Calculated properties

Task: estimate the r2SCAN+rVV10 result for YAlS3 in C2/c.
Answer: shear modulus 29 GPa and modulus of elasticity 75 GPa

Q: What does r2SCAN+rVV10 give for Ba7Bi2Te4 in P1?
A: The shear modulus is 16 GPa and the modulus of elasticity is 41 GPa.